First-principles data

crystal & space group & system & expt. & theory & remark & result \\
\hline
monoclinic TiW₃O₈ & No. 6 & temperature: 300, grain: 50 & - & r²SCAN+U & - & lattice thermal conductivity along the most conductive direction at 300 K (BTE, r2SCAN+U) 9.90 W/m·K; orientation-averaged κph at 300 K with all elements monoisotopic (Boltzmann transport, r2SCAN with a Hubbard U correction) 8.81 W/m·K; Γ_4ph/Γ_total of heat-carrying phonons at 300 K (r2SCAN+U, BTE) 4.3 %; thermal-conductivity-weighted median phonon mean free path Λ50 at 300 K (Boltzmann transport, r2SCAN with Hubbard U) 104.6 nm; lattice thermal conductivity along the a axis at 300 K from the Boltzmann transport equation with r2SCAN+U 9.90 W/m·K; lattice contribution to the thermal conductivity along b at 300 K (Peierls–Boltzmann equation, r2SCAN with a Hubbard U correction) 9.44 W/m·K \\
(321) Si-III surface & - & - & Si (Fd-3m): surface energy = 1.24 J/m² & DFT-r2SCAN & - & surface energy γ 1.21 J/m² \\
orthorhombic SnGe₃O₈ & No. 71 & - & - & DFT-r2SCAN & - & electron density-of-states effective mass 0.25 m0; hole DOS mass 1.43 m0; minimum interband spacing to the next-higher band over near-edge electron states 3.05 eV; lightest principal electron mass 0.22 m0; largest principal value of the conduction-band effective mass tensor 0.28 m0; abs(Ec↑ − Ec↓) 0.00 eV \\
rutile NbO₂ & - & double counting: following, bands: r2scan, kelvin: 600 & - & r²SCAN+DMFT at 600 K & with mostly assumed scattering & κe(600 K) from paramagnetic DMFT 34.7 W/m·K \\
Ni4AsPO8F2 & P21/c & temperature: 300 & - & Boltzmann equation in PET-OMat, on a structure that the potential relaxed and DFT didn't & - & average κL at 300 K (MLIP, BTE) 2.55 W/m·K; lattice thermal conductivity (LTC) along the highest-LTC direction, MLFF-based BTE, 300 K 2.84 W/m·K; Boltzmann-transport lattice thermal conductivity κl along the poorest-conducting direction at 300 K from a machine-learned force field 2.25 W/m·K; mean lattice contribution to the thermal conductivity at 300 K with all elements monoisotopic (Boltzmann equation, machine-learnt potential) 2.56 W/m·K; average fractional linewidth Γ/ω at T = 300 K from the phonon BTE with an ML potential 2.71 %; proportion of lattice thermal conductivity due to interband phonon tunnelling at 300 K (Boltzmann transport, machine-learned interatomic potential) 24.88 % \\
Sr9HO8 & I4/mmm & - & - & r²SCAN+rVV10 & - & density 4.97 g/cm3; decomposition energy (negative if stable) 70 meV atom⁻¹; E_coh 5.06 eV per atom; N(EF) 0.20 per eV per atom \\
trigonal Zr₇B₁₀S₂ & No. 164 & - & - & DFT-r2SCAN & - & 300 K resistivity of 8-nm-wide square nanowires calculated with the r²SCAN functional 28.1 μΩ·cm \\
HfCuSi & Pnma & gap: HSE06 & - & PBEsol, with independent particles & - & thickness giving an optical density (OD) of 3 at a wavelength of 193 nm 43 nm; film RI at 193 nm 1.87; extinction coefficient κ of the film at a wavelength of 193 nm 2.45 \\
orthorhombic Ge₃N₄ & No. 31 & - & Ge3N4 (hexagonal): density = 5.25 g/cm³ (powder, 298 K) & DFT-r2SCAN & - & density 5.28 g/cm3; decomposition energy (negative if stable) 91 meV atom⁻¹; E_coh 4.47 eV per atom \\
rhombohedral NaBaTiNbO₆ & No. 160 & - & - & r²SCAN+rVV10 & - & net spin moment 0.00 μ_B/atom \\
orthorhombic SrOs₂B₂ & No. 70 & - & - & DFT-r2SCAN & - & density 10.55 g/cm3; decomposition energy (negative if stable) 75 meV atom⁻¹; E_coh 6.27 eV per atom; N(EF) 0.59 per eV per atom \\
NaLu6Sn2N9 & P-31m & - & - & r²SCAN+rVV10 & - & B0 179 GPa \\
rhombohedral KBa₇Fe₂Ti₃Nb₃O₂₄ & No. 160 & - & - & r²SCAN+U & - & decomposition energy (negative if stable) 3 meV atom⁻¹ \\
orthorhombic BiAuO₃ & No. 57 & - & - & DFT-r2SCAN & - & net spin moment 0.00 μ_B/atom \\
rhombohedral HgIn₄P₄S & No. 160 & - & - & r²SCAN+rVV10 & - & modulus of rigidity (G) 30 GPa; E-modulus 78 GPa \\
tetragonal CuBeO₂ & No. 131 & - & - & r²SCANh & - & computed direct band gap 2.62 eV; density 5.03 g/cm3; decomposition energy (negative if stable) 29 meV atom⁻¹ \\
(131) orthorhombic ScSbTe₃ surface & No. 70 & - & - & DFT-r2SCAN & - & surface energy γ 0.28 J/m² \\
cubic In₂GaO₄ & No. 227 & - & - & DFT-r2SCAN & - & B0 158 GPa \\
LiVO3 & C2/c & - & static permittivity = 20 (single crystal, along Z) & DFT-r2SCAN & - & ε(0) 7.4 \\
monoclinic CsAgIn₂Te₄ & No. 15 & - & - & DFT-r2SCAN & - & net spin moment 0.00 μ_B/atom \\
(001) tetragonal Cs₂CdSn surface & No. 84 & - & - & r²SCAN+rVV10 & - & surface energy γ 0.20 J/m² \\
(311) zinc-blende CuCl surface & - & - & - & r²SCAN+rVV10 & perhaps lowered by a distortion & surface energy γ 0.34 J/m² \\
triclinic HgHf₂Zr₃Ta₂O₁₆ & No. 1 & temperature: 300 & - & DFT-r2SCAN & - & r2SCAN BTE lattice thermal conductivity along c at 300 K 4.68 W/m·K \\
tetragonal Ac₂CuO₄ & No. 139 & - & - & r²SCAN+U, harmonic & - & lowest ω_opt(Γ) (r2SCAN+U, < 0 if imaginary) 100 cm-1; ω_max(Γ) (r2SCAN+U, no LO-TO splitting) 481 cm-1; wavenumber of the softest cell-doubling mode from r²SCAN+U (negative when imaginary) 48 cm-1; largest imaginary phonon frequency (r2SCAN+U, reported as negative, 0 if none) 0 cm-1; highest r2SCAN+U phonon frequency 537 cm-1; average phonon frequency (r2SCAN+U) 247 cm-1 \\